Computed values

Compound	Symmetry	System	Functional	Remark	Result
aluminum atom replacing tellurium in a free-standing 2H-MoTe2 monolayer	-	-	dielectric-dependent range-separated hybrid r²SCAN	such values missed their lab check	ε(+/0) − E_v 0.17 eV; E_c − ε(+/0) 1.73 eV; ε(+1/0) vs. vacuum -5.23 eV; ε(0/−) − E_v 0.88 eV; E_c − ε(0/−) 1.02 eV; ε(0/-1) vs. vacuum -4.52 eV
β-silicon nitride	-	silicon-on-nitrogen antisite, N site surrounded by 3 Si atoms averaging 1.73 Å away, m_tot(q = +2) = 1 μB, m_tot(q = +1) = 0 μB	r²SCAN	one charge would lose its carrier to a band; this method missed its lab check	ε(2+/+) − E_v -0.24 eV; E_c − ε(2+/+) 5.23 eV
hexagonal La2O3	P-3m1	Cr on La's site, in its lowest form at each charge	DD-r²SCAN	not checked against measurements	ε(0/−) − E_v 3.50 eV; pressure coefficient of the energy separation from the VBM up to the (0/-1) level 6 meV/GPa; d(E_C − E_T)/dp, 0/-1 level -3 meV/GPa
bixbyite In2O3	Ia-3	Hg on In's site, in its lowest form at each charge	HSE06	not checked against measurements	ε(0/−) − E_v 1.56 eV; pressure coefficient of the energy separation from the VBM up to the (0/-1) level 15 meV/GPa; d(E_C − E_T)/dp, 0/-1 level 22 meV/GPa
gamma-indium monoselenide	R3m	arsenic interstitial defect	DD-RSH-CAM	a lower state may be missing; this method missed its lab check	ε(+/0) − E_v 0.54 eV; E_c − ε(+/0) 0.90 eV; ε(0/−) − E_v 0.95 eV; E_c − ε(0/−) 0.49 eV
alpha-quartz silica	-	gallium incorporated on the silicon sublattice, M_tot = 2 μ_B at q = +1, M_tot = 1 μ_B at q = 0, metastable state at q = 0	HISS	this method missed its lab check	ε(+/0) − E_v 0.71 eV; E_c − ε(+/0) 8.26 eV
monoclinic HZO (HfZrO4)	P21	carbon incorporated on the oxygen sublattice, ordered alloy, 2a site coordinated by 2 Zr, 2 Hf and 4 O at an average distance of 2.38 Å	HSE06	an unsure finite-size correction; the host's gap may be too narrow	ε(6+/4+) − E_v 2.46 eV; E_c − ε(6+/4+) 3.28 eV
3R-molybdenum disulfide	R3m	boron interstitial defect	r²SCAN+rVV10 with HSE06 band edges	a lower state may be missing; a charge may not be stable	ε(2+/+) − E_v 0.00 eV; E_c − ε(2+/+) 1.43 eV; ε(+/0) − E_v 0.70 eV; E_c − ε(+/0) 0.73 eV; ε(0/−) − E_v 0.71 eV; E_c − ε(0/−) 0.72 eV
Sb-atom interstitial in amorphous SiCN:H film material with hydrogen concentration of 39 at.%	-	average of the lowest-energy sites of the cells	r²SCAN	not checked against measurements; the glass is a bond-switching model	ε(+/0) − E_v 1.04 eV; ε(0/−) − E_v 2.15 eV
monoclinic Al7BN8	Cm	arsenic incorporated on the aluminum sublattice, chemically ordered alloy, 4b site, 4 N neighbors, mean bond length 1.90 Å	G0W0 from r²SCAN + r²SCAN relaxation energies	the host's gap may be too narrow; not converged with the cell's size; not checked against measurements	ε(0/2−) − E_v 4.62 eV
InGaZnO4	P2/m	vacancy of Ga next to interstitial H, with its cations ordered, net spin 1 μB at charge +1 and 0 μB at charge 0	HISS	one charge is never the lowest (negative U); this method missed its lab check	ε(+/0) − E_v 1.95 eV; E_c − ε(+/0) 2.09 eV
CuAu-ordered AlGaAs2	P-4m2	molybdenum interstitial defect, alloy with an ordered atomic arrangement	r²SCAN with HSE06 band edges	a lower state may be missing; less sure for a partly filled d or f shell	ε(2+/+) − E_v 0.38 eV; E_c − ε(2+/+) 1.47 eV; ε(+/0) − E_v 0.86 eV; E_c − ε(+/0) 0.99 eV
ZrSiO4	I41/amd	Y on Si's site	HSE06	a charge may not be stable; the carriers may be the host's own; the host's gap may be too narrow; not checked against measurements	ε(3+/2+) − E_v 0.30 eV; E_c − ε(3+/2+) 6.15 eV
C on S's site in free-standing monolayer 1T-ZrS2	-	-	r²SCAN+rVV10 + spin-orbit coupling	one charge is never the lowest in HSE06 (negative U); such values missed their lab check	ε(2+/+) − E_v 0.45 eV; E_c − ε(2+/+) 1.04 eV; ε(+2/+1) vs. vacuum -6.31 eV; ε(−/2−) − E_v 0.77 eV; E_c − ε(−/2−) 0.72 eV; ε(-1/-2) vs. vacuum -5.99 eV
aluminum nitride (AlN)	-	aluminum vacancy, net magnetization 2 μB (q = +1), 3 μB (q = 0)	HSE06	may be a broken-symmetry spin state	ε(+/0) − E_v 1.01 eV; E_c − ε(+/0) 4.59 eV
Sb substitutional at the Sn site of freestanding single-layer SnO	-	-	HSE06	one charge is never the lowest in HSE06 (negative U); such values missed their lab check	ε(+/0) − E_v 2.60 eV; E_c − ε(+/0) 1.39 eV; ε(+1/0) vs. vacuum -3.50 eV; ε(0/−) − E_v 2.49 eV; E_c − ε(0/−) 1.50 eV; ε(0/-1) vs. vacuum -3.61 eV
Ge substituting for B in free-standing single-layer h-BN	-	-	rev-vdW-DF2	such values missed their lab check	ε(+/0) − E_v 0.08 eV; ε(+1/0) vs. vacuum -5.89 eV; ε(0/−) − E_v 2.33 eV; ε(0/-1) vs. vacuum -3.64 eV
monoclinic hafnium oxide	P21/c	defect pair of a hydrogen interstitial defect and fluorine incorporated on the oxygen sublattice, at the O site with 3 Hf neighbors (average distance 2.08 Å), spin moment 1 μB in the +1 charge state and 0 μB in the 0 charge state, with the 0 charge state in a metastable structure	HISS	one charge is never the lowest (negative U); this method missed its lab check	ε(+/0) − E_v 6.21 eV; E_c − ε(+/0) 0.36 eV
4H-silicon carbide	-	palladium incorporated on the silicon sublattice, Si_h site, net magnetic moment 0 μB when the charge is +2 and 1 μB when it is +1	HSE06	-	ε(2+/+) − E_v 0.35 eV; E_c − ε(2+/+) 2.79 eV
sinoite (disilicon dinitride oxide)	-	titanium interstitial defect	r²SCAN with HSE06 band edges	a lower state may be missing; less sure for a partly filled d or f shell; the host's gap may be too narrow	ε(+/−) − E_v 4.71 eV; E_c − ε(+/−) 1.90 eV
beta-gallium oxide	-	nitrogen interstitial defect, ground-state structure at each charge state q	HSE06	not checked against measurements	ε(+/0) − E_v 2.15 eV; pressure coefficient of the energy separation from the VBM up to the (+1/0) level -5 meV/GPa; d(E_C − E_T)/dp, +1/0 level 51 meV/GPa
2H-WSe2 (monolayer, free-standing), defect: NH2_Se	-	-	r²SCAN+rVV10	such values missed their lab check	ε(+/0) − E_v 1.05 eV; E_c − ε(+/0) 0.66 eV; ε(+1/0) vs. vacuum -4.30 eV; ε(0/−) − E_v 1.90 eV; E_c − ε(0/−) -0.20 eV; ε(0/-1) vs. vacuum -3.44 eV
added In atom in a-Si4O5N2	-	average of the lowest-energy sites of the cells	r²SCAN+rVV10 on r²SCAN geometries	not checked against measurements; a learned potential made the glass	ε(2+/+) − E_v 0.06 eV
tetragonal GeSi3	P-4m2	nickel incorporated on the germanium sublattice, alloy with an ordered atomic arrangement	r²SCAN with HSE06 band edges	less sure for a partly filled d or f shell; this method missed its lab check	ε(0/−) − E_v 0.68 eV; E_c − ε(0/−) 0.25 eV